First-principles data

At the HSE06 level, Ni_i in wurtzite BeO (remark: a lower state may be missing; a charge may not be stable; a further charge may be stable; the carriers may be the host's own; this method missed its lab check) shows a highest thermodynamically stable charge state of 3 e. At the RPBE + defect scattering theory level, Zr_Rh in Rh (space group Fm-3m, no. 225) shows a Δρ0/c in the dilute limit of 2.69 μΩ cm per at.%. According to PBEsol, the Σ55 (9-52)[11-2] symmetric tilt grain boundary in fcc Cu (remark: not checked against measurements; may depend on the cell's size) has an ideal work of separation of 3.11 J/m2. According to ωB97M(2)//PBE0-D3(BJ), the gas-phase reaction TeMeEt → TeMe + Et (remark: spin-orbit coupling is treated only roughly) has a reaction enthalpy for bond cleavage at 298 K of 218.1 kJ mol⁻¹.